First-principles data

At the r²SCAN level, tetragonal calcium squarate (CaC4O4) [#141] shows a shear modulus of 19 GPa and a Young's modulus of 52 GPa.
At the r2SCAN+rVV10 level, hexagonal Zr5Al4 [#193] shows a net magnetic moment of 0.00 μB/atom.
At the r²SCAN level, monoclinic Gd3SbO3 [#12] shows a free path beyond which half of the heat is carried at 300 K by the Boltzmann equation in r2SCAN of 23.6 nm and a share of the heat-carrying phonons' scattering that is by four-phonon collisions at 300 K by the Boltzmann equation in r2SCAN of 11.1 %.
According to r2SCAN+U, trigonal Mg2Ni2Ta2O9 [#165] has a theoretical band gap of 3.99 eV.
According to G0W0@r2SCAN, Ni3Bi2S2 [C2/m] has a lifetime of electrons at 2 eV by G0W0 of 5.5 fs, an inelastic mean free path of electrons at 2 eV by G0W0 of 1.8 nm, an inelastic mean free path of electrons at 5 eV by G0W0 of 2.0 nm, a lifetime of holes at 2 eV by G0W0 of 7.0 fs and an inelastic mean free path of holes at 2 eV by G0W0 of 0.49 nm.
At the r2SCAN, harmonic level, NiSi2 [Fm-3m] shows a top of the phonon spectrum by r2SCAN of 423 cm⁻¹, a lowest phonon among the waves that double the cell (negative if imaginary) by r2SCAN of 108 cm⁻¹, a ratio of the lowest phonon gap's upper edge to its lower (1 if there is no gap) by r2SCAN of 1 and a harmonic heat capacity per volume at 298 K by r2SCAN of 2.702 MJ/(m³·K).
According to GW (G0W0@r2SCAN), Ga2GeTe [I-42d] (start: r²SCAN) has a theoretical band gap of 1.06 eV.
At the r2SCAN+U level, orthorhombic Sc2TiO5 [#36] shows a formation energy of -3.71 eV/atom.